{"compound": "reduced-density amorphous InGaZnO₄ (ρ = 4.75 g cm⁻³)", "system": "O atom (bonded to 2 In and 1 Ga; 3.16 Å from the defect) at an O vacancy (charge +2; the missing O was bonded to 2 In and 1 Zn; nearest metals In at 2.5 Å, Zn at 2.6 Å, In at 2.7 Å, Ga at 3.3 Å and Ga at 3.6 Å)", "method": "HSE06 on r2SCAN geometries", "remark": "such values missed their lab check; a learned potential made the glass; the structure isn't a minimum in HSE06; includes a lasting rearrangement of the glass", "NQCC C_Q for ¹⁷O [MHz]": 5.62}
{"compound": "amorphous InGaZnO_x (In/Ga/Zn molar ratio 5/1/3)", "system": "O atom (bonded to 3 In; 2.89 Å from the defect) at an O vacancy holding two H (charge +2; as one H on metal and a hydroxyl; the missing O was bonded to 3 In and 1 Zn; nearest metals In at 2.1 Å, In at 2.1 Å, In at 2.6 Å, Zn at 2.7 Å and In at 3.6 Å)", "method": "HSE06 on r2SCAN geometries", "remark": "such values missed their lab check; a learned potential made the glass; includes a lasting rearrangement of the glass", "NQCC C_Q for ¹⁷O [MHz]": 4.96}
{"compound": "amorphous In-Ga-Zn oxide (In:Ga:Zn = 2:1:1)", "system": "O atom (neighbours Ga at 1.91 Å (which has 4 O), Zn at 1.96 Å (4 O), In at 2.24 Å (6 O), In at 2.33 Å (6 O); 2.3 Å from the defect) at an O vacancy (charge +2; the missing O was bonded to 1 In and 2 Ga; nearest metals In at 2.0 Å, Ga at 2.6 Å, Ga at 2.7 Å, Zn at 3.1 Å and Zn at 3.3 Å)", "method": "LAK on r2SCAN geometries", "remark": "such values missed their lab check; a learned potential made the glass; the sign means little, as η is near 1", "NQCC C_Q for ¹⁷O [MHz]": 3.50, "asymmetry parameter of the nuclear quadrupole interaction": 0.98}
{"compound": "amorphous In-Ga oxide (In:Ga = 1:1)", "system": "O atom (bonded to 1 In and 3 Ga at 1.92 to 2.19 Å), defect-free, quenched sample 1", "method": "r2SCAN", "remark": "such values missed their lab check; a learned potential made the glass; the sign means little, as η is near 1", "NQCC C_Q for ¹⁷O [MHz]": -1.56, "asymmetry parameter of the nuclear quadrupole interaction": 0.95}
{"compound": "amorphous InGaZnO_x (In/Ga/Zn molar ratio 3/1/2)", "system": "O atom (bonded to 3 In and 1 Ga; 3.25 Å from the defect) at an O vacancy (charge 0; the missing O was bonded to 2 In, 1 Ga and 1 Zn; nearest metals Ga at 1.5 Å, In at 1.9 Å, Zn at 2.0 Å, In at 2.6 Å and Ga at 3.0 Å)", "method": "LAK on r2SCAN geometries", "remark": "such values missed their lab check; a learned potential made the glass", "NQCC C_Q for ¹⁷O [MHz]": -2.58}
{"compound": "amorphous InGaZnO_x (In/Ga/Zn molar ratio 1/1/2)", "system": "O atom (bonded to 1 In, 1 Ga and 2 Zn; 3.89 Å from the defect) at an O vacancy (charge +2; the missing O was bonded to 1 In, 1 Ga and 2 Zn; nearest metals Zn at 2.4 Å, In at 2.5 Å, Zn at 2.7 Å, Zn at 2.9 Å and Ga at 3.0 Å)", "method": "r2SCAN", "remark": "such values missed their lab check; a learned potential made the glass; includes a lasting rearrangement of the glass", "NQCC C_Q for ¹⁷O [MHz]": -1.89, "asymmetry parameter of the nuclear quadrupole interaction": 0.71}
{"compound": "amorphous InGaZnO_x (In/Ga/Zn molar ratio 4/2/3)", "system": "O atom (bonded to 1 In and 2 Ga; 2.86 Å from the defect) at interstitial H (charge -1; as H on metal; nearest metals In at 1.9 Å, In at 1.9 Å, Ga at 2.8 Å, Ga at 2.9 Å and In at 3.2 Å)", "method": "LAK on r2SCAN geometries", "remark": "such values missed their lab check; a learned potential made the glass; usually not the lowest form at this charge", "NQCC C_Q for ¹⁷O [MHz]": 5.02}
{"compound": "amorphous In-Ga-Zn oxide (In:Ga:Zn = 2:1:3)", "system": "O atom (bonded to 1 In, 1 Ga and 2 Zn; 2.79 Å from the defect) at an O vacancy holding two H (charge 0; as two H on metals; the missing O was bonded to 1 In, 1 Ga and 2 Zn; nearest metals Ga at 1.9 Å, Zn at 2.1 Å, Zn at 2.1 Å, In at 2.4 Å and Zn at 3.3 Å)", "method": "LAK on r2SCAN geometries", "remark": "such values missed their lab check; a learned potential made the glass", "NQCC C_Q for ¹⁷O [MHz]": -3.96}